First-principles data

Q: What does DD-PBE0 on HSE06 geometries give for a H interstitial defect neighboring B at the Si position (H(i)–B(Si)) in 4H-silicon carbide (4H polytype, charge -1, spin 1/2, on the hexagonal site of Si, about C3v symmetry, nucleus: C with 1 H at 1.09 Å and 3 Si at 1.85 Å, 2.8 Å from the atom with the most spin)?
A: The isotropic ¹³C hyperfine coupling constant is 27.6 MHz, the anisotropic ¹³C HFC A_aniso (A∥ = A_iso + 2A_aniso) is 3.23 MHz and the Voronoi atomic spin population ρ is 0.025 electrons.